DFT results

Crystal & System & Theory & Remark & Zinc-67 quadrupolar coupling C_Q [MHz] \\
\hline
amorphous oxide of Ga and Zn in the atomic ratio 1:5 & Zn atom (bonded to 5 O and 1 H; to 5 O without the defect; 2.05 Å from the defect) at an O vacancy with one H 2.4 Å away (charge -1; as H on metal; the missing O was bonded to 4 Zn; the metals nearest to the vacant site are Zn at 1.6 Å, Zn at 1.6 Å, Zn at 1.8 Å, Zn at 2.3 Å and Zn at 3.2 Å) & LAK on r²SCAN geometries & such values missed their lab check; a learned potential made the glass; the structure isn't a minimum in HSE06; it may ionize in a larger cell; metals trap two of the electrons, and in HSE06 such forms are almost never as stable as charge +1; the sign means little, as η is near 1 & 9.9 \\
amorphous oxide of In and Zn in the atomic ratio 1:5 & Zn atom (bonded to 4 O; 2.95 Å from the defect) at an O vacancy holding one H (charge +1; as H on metal; the missing O was bonded to 2 In and 1 Zn; nearest metals Zn at 2.0 Å, In at 2.1 Å, In at 2.5 Å, Zn at 2.8 Å and Zn at 3.2 Å) & HSE06 on r²SCAN geometries & such values missed their lab check; a learned potential made the glass & 35.4 \\
amorphous oxide of Ga and Zn in the atomic ratio 1:1 & Zn atom (bonded to 4 O and 1 H; to 4 O without the defect; 1.71 Å from the defect) at an O vacancy holding one H (charge -1; as H on metal; the missing O was bonded to 2 Ga and 1 Zn; nearest metals Zn at 1.7 Å, Ga at 1.9 Å, Zn at 2.5 Å, Zn at 3.0 Å and Ga at 3.1 Å) & HSE06 on r²SCAN geometries & such values missed their lab check; a learned potential made the glass; metals trap two of the electrons; includes a lasting rearrangement of the glass; the sign means little, as η is near 1 & -22.0 \\
amorphous oxide of In and Zn in the atomic ratio 1:3 & Zn atom (bonded to 4 O at 1.90 to 2.03 Å) (the higher in coupling of 2 such), defect-free, quenched sample 7 & LAK on r²SCAN geometries & such values missed their lab check; a learned potential made the glass; the sign means little, as η is near 1 & 17.1 \\
amorphous oxide of Ga and Zn in the atomic ratio 1:2 & Zn atom (bonded to 4 O; 3.98 Å from the defect) at an O vacancy holding two H (charge 0; as two H on metals; the missing O was bonded to 1 Ga and 3 Zn; nearest metals Ga at 1.7 Å, Zn at 2.2 Å, Zn at 2.4 Å, Zn at 2.5 Å and Zn at 3.3 Å) & LAK on r²SCAN geometries & such values missed their lab check; a learned potential made the glass; includes a lasting rearrangement of the glass; the sign means little, as η is near 1 & 12.4 \\
amorphous oxide of In and Zn in the atomic ratio 1:2 & Zn atom (bonded to 4 O; 3.80 Å from the defect) at interstitial H (charge -1; as H on metal; nearest metals Zn at 1.6 Å, Zn at 1.9 Å, In at 2.2 Å, Zn at 3.0 Å and In at 3.4 Å) & LAK on r²SCAN geometries & such values missed their lab check; a learned potential made the glass; usually not the lowest form at this charge & -30.0 \\